At the PBEsol level, Au3In [Pmmn] shows a near-Fermi-level density of states (DOS, window half-width ≈ 0.2 eV) of 0.306 states/eV per atom.

According to PBEsol, Ag incorporated on the Cd sublattice (Ag_Cd) (site 4 of 5) in HgCd5Se5Te [P3m1, #156] (1/15 substitution) has an a-axis length of 4.329 Å, a c-axis length of 21.39 Å, a mean distance between the dopant and its 4 nearest neighbours of 2.601 Å and a change in average atomic volume of -0.736 %.

At the PBE level, the (010) surface of Si3Ge [Cc] (10.1 Å film, hydrogen-capped) shows a calculated bandgap energy of 0.28 eV.

According to PBE, a slab model of the (11-20) surface of GeTe (around 13 angstroms thick, outermost germanium swapped out for tin) has a calculated bandgap energy of 0.20 eV.

According to r2SCAN, P incorporated on the C sublattice (P_C) in Ti5C2N3 [C2/m, #12] (1/6 substitution) has an a-axis length of 10.12 Å, a lattice parameter b of 3.050 Å, a c-axis length of 7.490 Å, a mean distance between the dopant and its 6 nearest neighbours of 2.308 Å and a change in average atomic volume of 3.537 %.

At the PBE level, the (110) face of TiGeSi [F222, #22] (8.5 Å thick film) shows an E_vac − E_F of 4.00 eV.

At the HSE06@PBE level, a 2D sheet of trigonal SbI3 (2L) shows a calculated E_g^dir of 2.777 eV. Experiment gives bulk SbI3 (R-3) a band gap of 2.3 eV.

At the PBEsol level, a neutral Al-site vacancy (V_Al) in AlGa2InSb4 [Pmm2, #25] (cell size N_atoms = 32) shows a mean radial shift ⟨Δr⟩ of the defect's first neighbours (negative if inward) of -0.370 Å and a maximum host-atom displacement Δr_max of 0.417 Å.

According to PBEsol, a 2D sheet of Zr2Hf2S5Se3 has an a-axis length of 3.653 Å, a lattice parameter b of 12.64 Å, a mean nearest-neighbor separation of 2.562 Å, a thickness d from the bottommost to the topmost atom of 3.284 Å and an avg. distance from S to its 3 NNs of 2.539 Å.

At the PET-OMAD-S (machine-learned potential) level, the (010) face of BaNCSCl [P21/m, #11] (9.3 Å thick film) shows a surface formation energy of 0.26 J/m².

At the rSCAN level, the (110) face of zincblende MgTe (11.5 Å thick film) shows a VBM depth below vacuum of 6.14 eV.

At the PET-OMAD-S (machine-learned potential) level, the (110) face of PtZrSi [F-43m, #216] (4.3 Å thick film) shows a surface formation energy of 1.99 J/m².